Simulation summary

GaN (wurtzite), Ca content 12.5% and Si content 12.5% of cation sites, stress-free, one quasi-random Ga36Ca6Si6N48 cell, uniform polarization reversal through the layered hexagonal structure / r2SCAN+rVV10 (remark: this method missed its lab check; real films switch at far lower fields) / forward intrinsic coercive field (maximum-slope estimate from the switching path): 41.6 MV/cm / intrinsic switching field from the maximum slope of the energy path, backward: 42.9 MV/cm
Gd–Ga co-doped polar o-phase Hf0.5Zr0.5O2 (Pca2_1) with Gd on 3.12% and Ga on 3.12% of cation sites, compensated by vacancies on 1.56% of O sites, stress-free, one quasi-random Hf15Zr15GdGaO63 cell, uniform polarization reversal with the polar and spacer layers swapping roles / PBEsol (remark: the same calculation in r2SCAN+rVV10 missed its lab check; real films switch at far lower fields) / forward intrinsic coercive field (maximum-slope estimate from the switching path): 9.4 MV/cm / intrinsic switching field from the maximum slope of the energy path, backward: 8.5 MV/cm
polar orthorhombic (Pca21) HfO2 with Mn on 3.12% of the cation sites and compensating vacancies on 1.56% of the O sites, stress-free, one quasi-random Hf31MnO63 cell, uniform polarization reversal through the tetragonal structure / r2SCAN+rVV10 (remark: this method missed its lab check; real films switch at far lower fields) / forward intrinsic coercive field (maximum-slope estimate from the switching path): 16.8 MV/cm / intrinsic switching field from the maximum slope of the energy path, backward: 14.4 MV/cm
La-substituted wurtzite AlN (16.7% cation-site substitution), (0001) film at 0% biaxial strain, one quasi-random Al40La8N48 cell, uniform polarization reversal through the layered hexagonal structure / PBEsol (remark: the same calculation in r2SCAN+rVV10 missed its lab check; real films switch at far lower fields) / forward intrinsic coercive field (maximum-slope estimate from the switching path): 38.8 MV/cm / intrinsic switching field from the maximum slope of the energy path, backward: 37.3 MV/cm
polar orthorhombic (Pca21) ZrO2 with La on 3.12% of the cation sites and Nb on 3.12% of the cation sites, stress-free, one quasi-random Zr30LaNbO64 cell, uniform polarization reversal with oxygen crossing the cation planes, through Pbcm / LDA (remark: the same calculation in r2SCAN+rVV10 missed its lab check; real films switch at far lower fields) / forward intrinsic coercive field (maximum-slope estimate from the switching path): 14.4 MV/cm / intrinsic switching field from the maximum slope of the energy path, backward: 14.9 MV/cm
La,Mo-codoped polar orthorhombic HfO2 (Pca2₁) with 6.25% La and 3.12% Mo on the cation sites, stress-free, one quasi-random Hf29La2MoO64 cell, uniform polarization reversal through the tetragonal structure / r2SCAN+rVV10 (remark: this method missed its lab check; real films switch at far lower fields) / forward intrinsic coercive field (maximum-slope estimate from the switching path): 11.4 MV/cm / intrinsic switching field from the maximum slope of the energy path, backward: 13.6 MV/cm
AlN (wurtzite), Ca content 16.7% and Ti content 16.7% of cation sites, stress-free, one quasi-random Al32Ca8Ti8N48 cell, uniform polarization reversal through the layered hexagonal structure / LDA (remark: the same calculation in r2SCAN+rVV10 missed its lab check; real films switch at far lower fields) / forward intrinsic coercive field (maximum-slope estimate from the switching path): 17.8 MV/cm / intrinsic switching field from the maximum slope of the energy path, backward: 15.6 MV/cm
wurtzite Al0.75Sc0.25N with Ge on 6.25% of the cation sites and compensating vacancies on 2.08% of the cation sites, stress-free, one quasi-random Al32Sc12Ge3N48 cell, uniform polarization reversal through the layered hexagonal structure / PBEsol (remark: the same calculation in r2SCAN+rVV10 missed its lab check; real films switch at far lower fields) / forward intrinsic coercive field (maximum-slope estimate from the switching path): 15.1 MV/cm / intrinsic switching field from the maximum slope of the energy path, backward: 15.3 MV/cm
Hf0.5Zr0.5O2:Y (Pca2₁, 6.25% cation-site substitution, 1.56% of O sites vacant for charge balance), (111) film at -3% biaxial strain, one quasi-random Hf15Zr15Y2O63 cell, uniform polarization reversal through the tetragonal structure / r2SCAN+rVV10 (remark: this method missed its lab check; real films switch at far lower fields) / forward intrinsic coercive field (maximum-slope estimate from the switching path): 8.1 MV/cm / intrinsic switching field from the maximum slope of the energy path, backward: 8.8 MV/cm
polar orthorhombic (Pca21) HfO2 with Al on 3.12% of the cation sites and F on 1.56% of the anion sites, stress-free, one quasi-random Hf31AlO63F cell, uniform polarization reversal through the tetragonal structure / LDA (remark: the same calculation in r2SCAN+rVV10 missed its lab check; the tetragonal structure is distorted; real films switch at far lower fields) / forward intrinsic coercive field (maximum-slope estimate from the switching path): 21.1 MV/cm / intrinsic switching field from the maximum slope of the energy path, backward: 20.6 MV/cm
AlN (wurtzite), Zn content 8.33% and Si content 8.33% of cation sites, stress-free, one quasi-random Al40Zn4Si4N48 cell, uniform polarization reversal through the layered hexagonal structure / LDA (remark: the same calculation in r2SCAN+rVV10 missed its lab check; real films switch at far lower fields) / forward intrinsic coercive field (maximum-slope estimate from the switching path): 30.0 MV/cm / intrinsic switching field from the maximum slope of the energy path, backward: 30.7 MV/cm
polar orthorhombic (Pca21) HfO2 with In on 6.25% of the cation sites and Nb on 6.25% of the cation sites, stress-free, one quasi-random Hf28In2Nb2O64 cell, uniform polarization reversal with oxygen crossing the cation planes, through Pbcm / r²SCAN (remark: the same calculation in r2SCAN+rVV10 missed its lab check; real films switch at far lower fields) / forward intrinsic coercive field (maximum-slope estimate from the switching path): 17.9 MV/cm / intrinsic switching field from the maximum slope of the energy path, backward: 17.5 MV/cm
Ce-doped polar orthorhombic Hf0.5Zr0.5O2 (Pca2₁) with Ce on 6.25% of cation sites, (111) film at -1% biaxial strain, one quasi-random Hf15Zr15Ce2O64 cell, uniform polarization reversal through the tetragonal structure / r²SCAN (remark: the same calculation in r2SCAN+rVV10 missed its lab check; real films switch at far lower fields) / forward intrinsic coercive field (maximum-slope estimate from the switching path): 10.7 MV/cm / intrinsic switching field from the maximum slope of the energy path, backward: 11.5 MV/cm
polar o-phase (Pca21) ZrO2 containing uncompensated O vacancies at a site concentration of 1.56%, stress-free, Zr32O63 cell, uniform polarization reversal with oxygen crossing the cation planes, through Pbcm / r2SCAN+rVV10 (remark: this method missed its lab check; real films switch at far lower fields) / forward intrinsic coercive field (maximum-slope estimate from the switching path): 13.1 MV/cm / intrinsic switching field from the maximum slope of the energy path, backward: 12.9 MV/cm
polar orthorhombic (Pca21) Hf0.5Zr0.5O2 with La on 6.25% of the cation sites and F on 3.12% of the anion sites, stress-free, one quasi-random Hf15Zr15La2O62F2 cell, uniform polarization reversal with oxygen crossing the cation planes, through Pbcm / r2SCAN+rVV10 (remark: this method missed its lab check; real films switch at far lower fields) / forward intrinsic coercive field (maximum-slope estimate from the switching path): 15.8 MV/cm / intrinsic switching field from the maximum slope of the energy path, backward: 15.0 MV/cm
polar orthorhombic (Pca21) HfO2 with Sc on 12.5% of the cation sites and F on 6.25% of the anion sites, stress-free, one quasi-random Hf28Sc4O60F4 cell, uniform polarization reversal with the polar and spacer layers swapping roles / LDA (remark: the same calculation in r2SCAN+rVV10 missed its lab check; another path to the same state is lower; real films switch at far lower fields) / forward intrinsic coercive field (maximum-slope estimate from the switching path): 23.8 MV/cm / intrinsic switching field from the maximum slope of the energy path, backward: 13.6 MV/cm
wurtzite-type GaN containing Hf at 18.8% of cation sites and charge-balancing cation vacancies at 6.25% of cation sites, stress-free, one quasi-random Ga36Hf9N48 cell, uniform polarization reversal through the layered hexagonal structure / PBEsol (remark: the same calculation in r2SCAN+rVV10 missed its lab check; real films switch at far lower fields) / forward intrinsic coercive field (maximum-slope estimate from the switching path): 24.2 MV/cm / intrinsic switching field from the maximum slope of the energy path, backward: 26.1 MV/cm
Lu-substituted wurtzite AlN (8.33% cation-site substitution), (0001) film at +1% biaxial strain, one quasi-random Al44Lu4N48 cell, uniform polarization reversal through the layered hexagonal structure / r2SCAN+rVV10 (remark: this method missed its lab check; real films switch at far lower fields) / forward intrinsic coercive field (maximum-slope estimate from the switching path): 31.5 MV/cm / intrinsic switching field from the maximum slope of the energy path, backward: 31.5 MV/cm
GaN (wurtzite), Ca content 4.17% and Ti content 4.17% of cation sites, stress-free, one quasi-random Ga44Ca2Ti2N48 cell, uniform polarization reversal through the layered hexagonal structure / LDA (remark: the same calculation in r2SCAN+rVV10 missed its lab check; real films switch at far lower fields) / forward intrinsic coercive field (maximum-slope estimate from the switching path): 37.1 MV/cm / intrinsic switching field from the maximum slope of the energy path, backward: 36.5 MV/cm
wurtzite ZnO with Mg on 16.7% of the cation sites, (0001) film at -1% biaxial strain, one quasi-random Zn40Mg8O48 cell, uniform polarization reversal through the layered hexagonal structure / r2SCAN+rVV10 (remark: this method missed its lab check; real films switch at far lower fields) / forward intrinsic coercive field (maximum-slope estimate from the switching path): 31.7 MV/cm / intrinsic switching field from the maximum slope of the energy path, backward: 31.6 MV/cm
Ge-doped polar orthorhombic Hf0.5Zr0.5O2 (Pca2₁) with Ge on 6.25% of cation sites, (001) film at 0% biaxial strain, one quasi-random Hf15Zr15Ge2O64 cell, uniform polarization reversal with the polar and spacer layers swapping roles / PBEsol (remark: the same calculation in r2SCAN+rVV10 missed its lab check; real films switch at far lower fields) / forward intrinsic coercive field (maximum-slope estimate from the switching path): 8.9 MV/cm / intrinsic switching field from the maximum slope of the energy path, backward: 8.0 MV/cm
w-Al0.67Sc0.33N:(Mg,O) with Mg substituting 4.17% of cations and O substituting 4.17% of anions, stress-free, one quasi-random Al30Sc16Mg2N46O2 cell, uniform polarization reversal through the layered hexagonal structure / r2SCAN+rVV10 (remark: this method missed its lab check; real films switch at far lower fields) / forward intrinsic coercive field (maximum-slope estimate from the switching path): 10.4 MV/cm / intrinsic switching field from the maximum slope of the energy path, backward: 10.4 MV/cm
wurtzite-type GaN containing Ti at 12.5% of cation sites and charge-balancing cation vacancies at 4.17% of cation sites, stress-free, one quasi-random Ga40Ti6N48 cell, uniform polarization reversal through the layered hexagonal structure / LDA (remark: the same calculation in r2SCAN+rVV10 missed its lab check; real films switch at far lower fields) / forward intrinsic coercive field (maximum-slope estimate from the switching path): 29.4 MV/cm / intrinsic switching field from the maximum slope of the energy path, backward: 26.4 MV/cm
polar orthorhombic (Pca21) Hf0.5Zr0.5O2 with N on 3.12% of the anion sites and compensating vacancies on 1.56% of the O sites, stress-free, one quasi-random Hf16Zr16O61N2 cell, uniform polarization reversal with oxygen crossing the cation planes, through Pbcm / r²SCAN (remark: the same calculation in r2SCAN+rVV10 missed its lab check; real films switch at far lower fields) / forward intrinsic coercive field (maximum-slope estimate from the switching path): 18.6 MV/cm / intrinsic switching field from the maximum slope of the energy path, backward: 17.7 MV/cm